Calculated properties

r²SCAN+rVV10 predicts that Sr$_3$Ge$_2$O$_7$ [I4/mmm] has an E$_{form}$ of -2.66 eV atom⁻¹. r2SCAN predicts that YZnGe [P63/mmc] has an E$_{form}$ of -0.78 eV atom⁻¹. r²SCAN+rVV10 predicts that Pb$_5$Sb$_8$S$_{17}$ [C2/c] has an E$_{form}$ of -0.45 eV atom⁻¹. r2SCAN gives SrCuGe [P-6m2] an E$_{form}$ of -0.46 eV atom⁻¹.